| formula | symmetry | functional | absorption cross section per unit volume of a small sphere in water from 400 to 700 nm [μm²/μm³] | absorption cross section per unit volume of a small sphere in water from 700 to 1350 nm [μm²/μm³] |
|---|---|---|---|---|
| Pt₁₂CuZn₃ intermetallic | P4/mmm | DFT (r2SCAN) | 15 | 3.1 |